crystal  symmetry  theory  result
WTe2  P2_1/m, No. 11  r²SCAN+rVV10  area-normalized exfoliation energy 21.1 meV/Å²; layer exfoliation energy (ΔE_exf) 77 meV per atom; monolayer DOS at EF 0.13 per eV per atom; energy overlap between the valence and conduction bands of a single layer 0.06 eV; work function W of the 2D sheet 4.63 eV
ZnIrCl6  C2, No. 5  r²SCAN+rVV10  area-normalized exfoliation energy 15.0 meV/Å²; layer exfoliation energy (ΔE_exf) 60 meV per atom; monolayer DOS at EF 0.80 per eV per atom; work function W of the 2D sheet 7.05 eV
AgSbS3  R-3, No. 148  r²SCAN+rVV10  area-normalized exfoliation energy 22.9 meV/Å²; layer exfoliation energy (ΔE_exf) 83 meV per atom; single-layer ionisation potential 6.17 eV; electron affinity (EA) of a single layer 5.24 eV